DFT results

formula  case  method  remark  ΔE$_B$(O 1s, initial state) with respect to the pristine-film O average [eV]  initial-state chemical shift of the O 1s XPS binding energy from the same atom's defect-free value [eV]
amorphous InGaZnO4 of low density (5.53 g/cm³)  O atom (of a hydroxyl; neighbours Zn at 1.96 Å (which has 5 O), In at 2.12 Å (4 O); H at 0.967 Å; 0.97 Å from the defect) at interstitial H (charge -1; as a hydroxyl; nearest metals Zn at 2.4 Å, Ga at 2.5 Å, In at 2.5 Å, In at 2.8 Å and Ga at 3.2 Å)  r²SCAN  not checked against measurements; a learned potential made the glass; metals trap two of the electrons, and in HSE06 such forms are almost never as stable as charge +1; includes a lasting rearrangement of the glass; without the cell's charged background, about 0.2 eV higher per unit of positive charge; with the core hole its sign may differ  0.41  0.85